DFT results

We ran r2SCAN on HfTi2 (P6/mmm) and found that its formation energy is -0.02 eV per atom.
We ran r2SCAN on ScCo2RhC (P4/mmm) and found that its formation energy is -0.28 eV per atom.
We ran r2SCAN+U on La2CuNiO6 (P-1) and found that its formation energy is -2.39 eV per atom.
When NiAs-type iron mononitride (P6_3/mmc) is calculated with r2SCAN, the formation energy is 0.02 eV per atom.
When SrAu5In (I-4m2) is calculated with r2SCAN, the formation energy is -0.49 eV per atom.
We ran r2SCAN on Sr2PdTiO6 (P21/c) and found that its formation energy is -2.54 eV per atom.
When Fr2ZnF4 (I4/mmm) is calculated with r2SCAN, the formation energy is -2.78 eV per atom.
We ran r2SCAN on Sc11Sb3O24 (P1) and found that its formation energy is -3.25 eV per atom.